First-principles data

With scalar-relativistic r²SCAN, we obtain for the Mg–Sr pair (neutral atoms, isolated) (lowest electronic state found, unrestricted calculation) a net number of unpaired spins (1.5 Å apart) of 2, a net number of unpaired spins (1.6 Å apart) of 2, a net number of unpaired spins (1.8 Å apart) of 2, a net number of unpaired spins (2 Å apart) of 2, a net number of unpaired spins (2.2 Å apart) of 2 and a net number of unpaired spins (2.4 Å apart) of 2. Calculations on an O atom (bonded to 1 In, 1 Ga and 1 Zn at 1.82 to 2.14 Å) in amorphous In-Ga-Zn oxide (In:Ga:Zn = 1:1:4) (defect-free, quenched sample 1) with LAK on r²SCAN geometries (remark: such values missed their lab check; a learned potential made the glass) yield a quadrupole coupling C_Q of ¹⁷O of -3.22 MHz.